## tetragonal (P42/nmc) HfO2 with C on 3.12% of the cation sites, stress-free, one quasi-random Hf31CO64 cell
PBEsol results
remark: the same calculation in r2SCAN+rVV10 missed its lab check; the tetragonal cell is distorted, and is tetragonal only on average
E − E_Pca2_1: 49.4 meV per formula unit

## amorphous InGaZnO4, O atom (bonded to 1 Ga and 2 Zn; 3.16 Å from the defect) at interstitial H (charge -1; as H on metal; nearest metals Zn at 1.6 Å, Zn at 1.7 Å, Zn at 3.0 Å, Ga at 3.1 Å and Zn at 3.2 Å)
HSE06 on r²SCAN geometries results
remark: such values missed their lab check; a learned potential made the glass; usually not the lowest form at this charge
electric quadrupole coupling constant C_Q of the O-17 nucleus: 3.89 MHz

## reaction Mo(C6H6)* → Mo* + C6H6* on Mo(110) precovered with 4.5 CN per nm², 1.12 nm² cell
optB88-vdW//rev-vdW-DF2 results
remark: this method puts whole depositions too far uphill; the layer rearranges into a higher form than its reference, and a lower one may exist
reaction energy E_rxn, non-interacting separate adsorbates: 0.54 eV

## clean Ru(0001), reaction Ru(C6H6)(chd) → Ru(chd)* + C6H6* (Ru(C6H6)(chd) = (benzene)(1,3-cyclohexadiene)ruthenium) at a full inhibitor layer of (dimethylamino)trimethylsilane (bound by SiMe3(NMe2) → SiC5H14N* + ½ H2; 1.9 per nm²), 1.57 nm² cell
rev-vdW-DF2//r²SCAN+rVV10 results
remark: not checked against measurements; the inhibitors move aside, over an unknown barrier
ΔE_rxn (separated reactants → adsorbed products): -0.79 eV